Computed values

Compound; System; Theory; Remark; Result
CHCCHCC(ads) on (Al,Ir)-terminated IrAl(110) with preadsorbed Al (15.6 nm⁻²); 1.02 nm² surface supercell; optB88-vdW//rev-vdW-DF2; "the same calculation in rev-vdW-DF2 missed its lab check on clean surfaces; the surface itself rearranges"; "formation energy (against CH4(g) and H2(g)) 7.10 eV; change in adsorption energy from the clean surface (positive if weaker) -0.10 eV"
Ga vacancy near the interface of an Al₂O₃ layer on an In₀.₅Ga₀.₅As(110) substrate; 5.0 Å into the In0.5Ga0.5As from interface 1, the upper (110) face of In0.5Ga0.5As against Al2O3, at a site bonded to 4 As, Fermi level at the VBM of In0.5Ga0.5As, against α-Ga; r²SCAN; "one site in one model; not checked against measurements"; formation energy (charge -1) 3.19 eV
N adatom on Mo(110) precovered with 4.5 N(CH₃)₂ per nm²; 1.12 nm² surface supercell; optB88-vdW//rev-vdW-DF2; the same calculation in rev-vdW-DF2 missed its lab check on clean surfaces; "formation energy (against NH3(g) and H2(g)) -1.00 eV; change in adsorption energy from the clean surface (positive if weaker) 0.01 eV"
SiCH₃* on NiSi(010) (Ni/Si termination, cell with b < a < c); -; optB88-vdW//rev-vdW-DF2; the same calculation in rev-vdW-DF2 missed its lab check; formation energy (against CH4(g), SiH4(g) and H2(g)) -0.64 eV